Simulation summary

[r2SCAN meta-GGA] F14GeSiTl6 [Cmmm], under 3 GPa: electron effective mass = 0.48 m_e
[DFT (PBEsol)] Ba2HfO6Pb [Cmmm], cell parameters taken from Sr2HfPbO6: electron effective mass = 0.23 m_e
[PBE+D3(BJ)] MgO6Sn5 [P4mm], biaxially strained by +1.6% in the (001) plane, cell otherwise fixed: electron effective mass = 0.36 m_e
[PBE+D3] SnSi3O8 [Immm]: electron effective mass = 0.35 m_e
[DFT (PBE)] O3TlY [R32]: electron effective mass = 0.27 m_e
[DFT (PBEsol)] Cs2HgTe2 [Pbam], on the lattice of Cs2HgSe2: electron effective mass = 0.41 m_e
[LAK] M'-LuO4Ta [P2/c], under uniaxial strain of +1.5% in the [010] direction (remark: doubtful): electron effective mass = 2.10 m_e
[DFT (PBE)] Ga3AlP4 [R3m] (remark: doubtful): electron effective mass = 0.14 m_e
[r2SCAN meta-GGA] O7Sb2Si [P6_3/m]: electron effective mass = 0.44 m_e
[PBE+D3(BJ)] Al2NP [P-6m2]: electron effective mass = 0.13 m_e
[DFT-LDA] AlN [P-6m2]: electron effective mass = 0.22 m_e
[r2SCAN meta-GGA] Bi2S3, free-standing 2D crystal: electron effective mass = 0.16 m_e